{"compound": "gaseous ZrPhCl3", "system": "name: trichloro(phenyl)zirconium", "method": "G0W0@ωB97X-D3(BJ)//ωB97X-D3(BJ)", "remark": "not checked against measurements", "binding energy of occupied level 19 counted down from the HOMO, degenerate levels counted once [eV]": 38.2}
{"compound": "non-crystalline SiO2 with F, in reconstructed form", "system": "one impact of a neutral 25 eV Ar atom, 0° incidence (along the normal), aimed 0.1 Å from the top Si atom, passing an F 0.8 Å above the top at 0.89 Å and an Si 0.4 Å below the top at 0.10 Å, slab temperature 0 K, at the time the force on the projectile peaks", "method": "r2SCAN meta-GGA", "remark": "not checked against measurements; one trajectory, not a mean; a learned potential made the glass", "potential energy with respect to the substrate at rest and the projectile at infinite separation [eV]": 7.09}
{"compound": "hydroxylated rutile SnO2(110) with 4.7 terminal and 4.7 bridging OH per nm²", "system": "C atom (in CHO2; bonded to H and 2 O) of the adsorbed product of the step OH* + HCOOH → O2CH* + H2O, areal coverage of 0.78 per square nanometer", "method": "PBEsol ΔSCF on r2SCAN+rVV10 geometries", "remark": "not checked against measurements; the product may have lower forms; less sure, as electrons probably drifted into a level that the hole pulls down", "C 1s core-electron binding energy shift (ΔCEBE) from C attached to H and 2 O in gaseous HCOOH [eV]": -1.90}
{"compound": "wurtzite GaN", "space_group": "P63mc", "system": "P on N's site next to interstitial Ga, charge +3, Cs symmetry, local vibrational mode: the 2nd highest of 3, in a phonon gap", "method": "PBEsol at r2SCAN's lattice", "remark": "its lab check passed, but had no case like this", "harmonic frequency [cm^-1]": 427}